When BiInTeSe2 (space group P63mc) (no spin) is calculated with HSE06+D3, the computed energy gap is 0.7 eV. When AgPbBr3 (space group R3c) is calculated with r²SCAN+rVV10, the average volume per atom is 31 Å³ per atom. When Au2Zn2Sn (space group I4/mmm) is calculated with r2SCAN meta-GGA, the hyperbolic bandwidth is 0.00 eV, the metric chroma (C*) is 0.00, the lightness in CIE L*a*b* colour space is 88, the a* (+ red, − green) is 0.00, the CIELAB b* is 0.00 and the minimum plasma energy over polarizations is 5.12 eV. When NaIO3 (space group R3c) is calculated with r2SCAN meta-GGA, the density ρ is 4.21 g/cm³, the signed distance to the hull of all other phases (positive above) is 32 meV/atom and the cohesive energy is 3.10 eV/atom. Experimentally, NaIO3 (orthorhombic, Pnma) has a density of 4.277 g/cm³ (290.65 K).